Computed values

According to B2GP-PLYP-D3(BJ)//ωB97X-D3(BJ), the gas-phase dissociative electron attachment e⁻ + Ir(C5Me5)(C2H4) → Ir(C2H4) + C5Me5⁻ (remark: not checked against measurements) has a thermodynamic energy threshold E_thr at 0 K of 3.09 eV.

According to PBE0-D3(BJ)//ωB97X-D3(BJ), dissociative electron capture by gaseous Mo(CO)3(PF3) to form the Mo(CO)2(PF3)⁻ anion and neutral CO (remark: not checked against measurements) has a thermodynamic energy threshold E_thr at 0 K of 0.27 eV.

According to ωB97M-V//ωB97X-D3(BJ), the gas-phase dissociative ionization e⁻ + AsPhCl2 → AsCl2 + Ph⁺ + 2 e⁻ (remark: not checked against measurements) has a thermodynamic energy threshold E_thr at 0 K of 11.18 eV.

According to r2SCAN-D4//ωB97X-D3(BJ), the gas-phase DI channel e⁻ + CFBr2 → 2e⁻ + CBr2⁺ + F (remark: not checked against measurements) has a thermodynamic energy threshold E_thr at 0 K of 12.99 eV.